Simulation summary

## HfK4Te3Br2 [Cmcm]
r2SCAN+rVV10 results
magnetic moment: 0.0 μ_B/atom

## CaSnS2 [R-3m]
r2SCAN meta-GGA results
magnetic moment: 0.0 μ_B/atom

## PdBaS2 [Cmcm]
r2SCAN+rVV10 results
magnetic moment: 0.0 μ_B/atom

## TcLaB2 [Amm2]
r2SCAN+rVV10 results
magnetic moment: 0.0 μ_B/atom

## Li2ThMoN4 [I-42m]
r2SCAN meta-GGA results
magnetic moment: 0.0 μ_B/atom

## ZrTeI [P3m1]
vdW-DF3-opt2 results
magnetic moment: 0.0 μ_B/atom

## YbSnAs [P4/nmm]
GGA-PBEsol results
magnetic moment: 0.0 μ_B/atom

## vanadium arsenide [P63/mmc]
r2SCAN+rVV10 results
magnetic moment: 0.0 μ_B/atom

## ZrPdBa2O6 [Fm-3m]
r2SCAN meta-GGA results
magnetic moment: 0.0 μ_B/atom

## Cu2SrSi2 [I4/mmm]
GGA-PBE results
magnetic moment: 0.0 μ_B/atom

## NiSrNa3Ge [P4/nmm]
GGA-PBEsol results
magnetic moment: 0.0 μ_B/atom

## Na2PtO3 [C2/m]
r2SCAN meta-GGA results
magnetic moment: 0.0 μ_B/atom

## MoTeO6 [Pc]
r2SCAN meta-GGA results
magnetic moment: 0.0 μ_B/atom

## TlBaScBr6 [P21]
r2SCAN+rVV10 results
magnetic moment: 0.0 μ_B/atom

## Al2Pt3La [P6/mmm]
r2SCAN meta-GGA results
magnetic moment: 0.0 μ_B/atom

## BaTeO3 [Ama2]
r2SCAN meta-GGA results
magnetic moment: 0.0 μ_B/atom

## TaHgS2 [Pbcm]
r2SCAN+rVV10 results
magnetic moment: 0.0 μ_B/atom

## iodyl fluoride [Cc]
r2SCAN meta-GGA results
magnetic moment: 0.0 μ_B/atom

## LiSiCN3 [P3m1]
HSE06 hybrid DFT results
magnetic moment: 0.0 μ_B/atom

## AgI3 [Immm]
r2SCAN+rVV10 results
magnetic moment: 0.0 μ_B/atom

## SrCS3 [R3c]
r2SCAN+rVV10 results
magnetic moment: 0.0 μ_B/atom

## gallium monoiodide [Cmcm]
r2SCAN+rVV10 results
magnetic moment: 0.0 μ_B/atom

## OsLuSi [Pnma]
r2SCAN meta-GGA results
magnetic moment: 0.0 μ_B/atom

## CsYO2 [P63/mmc]
r2SCAN meta-GGA results
magnetic moment: 0.0 μ_B/atom

## lutetium chloride [C2/m]
rev-vdW-DF2 results
magnetic moment: 0.0 μ_B/atom

## Zn2PF [P21]
r2SCAN+rVV10 results
magnetic moment: 0.0 μ_B/atom

## Ti2Re [P-3m1]
r2SCAN meta-GGA results
magnetic moment: 0.0 μ_B/atom

## Ni2PrAs2 [P4/nmm]
r2SCAN meta-GGA results
remark: 4f moments left out
magnetic moment: 0.0 μ_B/atom

## La2AgSBr5 [Cm]
r2SCAN meta-GGA results
magnetic moment: 0.0 μ_B/atom

## ULiSiO5 [Pnma]
r2SCAN meta-GGA results
magnetic moment: 0.0 μ_B/atom

## WGa3Be2La3O14 [P321]
GGA-PBEsol results
magnetic moment: 0.0 μ_B/atom

## CdHf2 [I4/mmm]
r2SCAN meta-GGA results
magnetic moment: 0.0 μ_B/atom